Calculated properties

When the gas-phase ion-pair formation e⁻ + CH2C≡CH → CH2C⁺ + CH⁻ + e⁻ (parent molecule: propargyl radical) is calculated with CCSD(T)//ωB97X-D3(BJ) (remark: not checked against measurements), the thermochemical threshold at 0 K is 16.76 eV.
When an N dangling bond (backed by three Ga) near the interface of Al2SiO5 on GaN(0001) (1.3 Å into the GaN from interface 2, the N face, (000-1), of GaN against Al2SiO5) is calculated with HISS (remark: one site in one model; shallow levels aren't counted), the preferred charge state in the p-type limit (Fermi level at the GaN VBM) is 0.00 e and the q(EF = E_CBM), GaN is -1 e.
When cation-deficient wurtzite Al0.67Sc0.33N with 4.17% of cation sites vacant to compensate Ge on 12.5% of cation sites (cell relaxed to zero stress, single Al24Sc16Ge6N48 SQS, all units switched together via the layered hexagonal phase) is calculated with GGA-PBEsol (remark: not checked against measurements), the switching barrier Eb is 78.3 meV per formula unit, the energy of the polarization-reversed state with respect to the starting state, for a fixed dopant arrangement is -0.4 meV per formula unit and the spontaneous polarisation along c, taken as half the switched charge is 106.2 μC/cm2.
When the reaction O-[C6H15Si]* + HfCp(NMe2)3 → O-Hf(C5H5)(NMe2)2* + [C6H15Si]NMe2 (HfCp(NMe2)3 = (cyclopentadienyl)tris(dimethylamido)hafnium) at a full inhibitor layer of butyl(dimethylamino)dimethylsilane (bound by SiMe2(nBu)(NMe2) + H* → SiC6H15* + C2H7N; 2.1 per nm²) on a-SiO2 slab with 4.1 surface OH per nm² (1.45 nm² of surface per supercell) is calculated with ωB97M-V//r2SCAN+rVV10 (remark: not checked against measurements; one patch of a glass that a learned potential made; the separated products may be too high; the slab has a lower form), the ΔE, separated reactants → separated products is -0.02 eV.
When a Zn atom (bonded to 4 O; 3.73 Å from the defect) at an O vacancy holding one H (charge +1; as H on metal; the missing O was bonded to 2 In and 1 Zn; nearest metals In at 2.1 Å, Zn at 2.5 Å, In at 2.6 Å, Zn at 2.9 Å and Zn at 3.7 Å) in low-density amorphous InGaZnO4 (4.75 g/cm³) is calculated with HSE06 on r2SCAN geometries (remark: such values missed their lab check; a learned potential made the glass; the sign means little, as η is near 1), the ⁶⁷Zn quadrupolar coupling constant C_Q is -16.5 MHz.
When aqueous [TaF(OH)5]⁻ (octahedral, singlet) is calculated with B3LYP-D4/C-PCM with no outer waters, the harmonic frequency of the highest-energy normal mode is 3830 cm⁻¹.
We ran B2GP-PLYP-D3(BJ)//ωB97X-D3(BJ) on the gas-phase dissociation SiH2(SMe) → SiH2 + SMe (remark: not checked against measurements) and found that its ΔE_diss(0 K) is 2.76 eV.
We ran r2SCAN+rVV10 on the tetragonal polymorph of HfO2 (P42/nmc) with 6.25% of its cation sites taken by La and 6.25% by Nb (fully relaxed, single Hf28La2Nb2O64 SQS) (remark: the tetragonal cell is distorted, and is tetragonal only on average) and found that its volume per cation is 33.78 Å³.
When the polar Pca2₁ phase of Hf0.5Zr0.5O2 with 6.25 cat.% Al and compensating vacancies on 1.56% of O sites (epitaxially strained to the (001) plane of the polar phase at +2% biaxial strain, in its own lowest-energy orientation, single Hf15Zr15Al2O63 SQS) is calculated with r2SCAN+rVV10, the volume per cation is 33.95 Å³ and the mean of the two in-plane normal stresses (positive in tension) is 5.4 GPa.
When a Zn atom (neighbours O at 1.94, 1.98 and 2.05 Å; nearest metal Ga at 2.55 Å; 1.72 Å from the defect) at an O vacancy (charge +1; the missing O was bonded to 1 Ga and 2 Zn; nearest metals Ga at 1.6 Å, Zn at 1.7 Å, Zn at 2.6 Å, Ga at 3.0 Å and Zn at 3.7 Å) in non-crystalline In–Ga–Zn oxide with [In]:[Ga]:[Zn] = 1:3:6 is calculated with HSE06 on r2SCAN geometries (remark: not checked against measurements; a learned potential made the glass; the isotropic part lacks core polarization; this form is never the stable one in HSE06), the ⁶⁷Zn Fermi contact coupling constant is 318 MHz, the ⁶⁷Zn hyperfine coupling Axx (smallest-magnitude principal value) is 303 MHz, the intermediate-magnitude principal value of the ⁶⁷Zn hyperfine tensor is 305 MHz and the ⁶⁷Zn hyperfine principal value (largest in magnitude) is 345 MHz.
We ran r2SCAN with HSE06 band edges + a polaron self-interaction correction on an erbium atom occupying a hafnium lattice site (Er_{Hf}) in monoclinic HfO2 (P2_1/c) (at the chemical-potential limit giving the lowest formation energy, Δμ(Er) = -8.1 eV, Δμ(Hf) = -9.21 eV (elemental references)) (remark: the guest's 4f shell is frozen; not checked against measurements) and found that its formation energy (charge 0, Fermi level at VBM) is 1.87 eV.
When one Au adatom on freestanding perfect h-BN monolayer with the in-plane lattice expanded by 6% biaxially (at the site where it adsorbs) is calculated with r2SCAN+rVV10, the q_Bader(Au) is -0.13 e, the m_Hirshfeld(Au) is 0.80 μ_B, the total spin moment M_tot is 1 μ_B and the nearest-neighbor Au–N distance is 2.33 Å.
We ran r2SCAN+rVV10 with PBEsol's Born charges and ε∞ on the Ruddlesden-Popper phase Sr5Ti4O13 (stress-free, space group Ccce, the ideal Ruddlesden-Popper cell's axes a ≤ b, single domain at 0 K and fixed strain) (remark: this method missed its lab check; a very soft mode makes the permittivity uncertain along one axis; functionals disagree over twofold along one direction; functionals disagree on whether it's polar; the soft mode is very sensitive to the pseudopotentials) and found that its εs along a is 570, its εb(0) is 570 and its εc(0) is 48.5.
When Al(CH3)F2 adsorbed on Rh(211) is calculated with optB88-vdW//rev-vdW-DF2 (remark: the same calculation in rev-vdW-DF2 missed its lab check; some starts fell apart, so it may be short-lived), the ΔE_ads (negative for stable adsorption) is -1.86 eV and the ΔE_form (ref. Al(s), CH4(g), HF(g), H2(g)) is -4.20 eV.
When an In atom (bonded to 6 O at 2.08 to 2.32 Å) in amorphous In-Ga-Zn oxide (In:Ga:Zn = 4:2:3) (defect-free, quenched sample 2) is calculated with LAK on r2SCAN geometries (remark: such values missed their lab check, which had only other elements; a learned potential made the glass; the sign means little, as η is near 1), the ¹¹⁵In NMR quadrupolar coupling parameter C_Q is -147 MHz.
We ran GGA-PBEsol on V_Rh-V_Si divacancy in RhSi (Pnma) (remark: the same calculation in r2SCAN missed its lab check on diffusion in compounds) and found that its effective defect formation energy in the stoichiometric compound at 300 °C is 3.62 eV.